Q: What does r2SCAN give for RhAl (CsCl prototype), Σ5 (310)[001] symmetric tilt GB, Ta on Rh site (substituting on the most open Rh site, one solute atom per 0.84 nm²) (remark: not checked against measurements)?
A: The segregation energy E_seg (zero: solute substituting in bulk RhAl, negative: bound) is -1.99 eV.

Task: estimate the RPBE result for Rh substituting for Al at the coincidence interface of RhAl(110) with O-terminated α-quartz SiO2(0001) (one antisite atom per 1.25 nm², matched at 10:6 surface cells, rotated by 0°, SiO2 strained by 0.9% and -1.1%) (remark: not checked against measurements; an idealized interface, with no sites tried inside the SiO2; the partner has distorted).
Answer: energy of the solute at its most stable segregation site minus that on a substitutional site in bulk RhAl 0.51 eV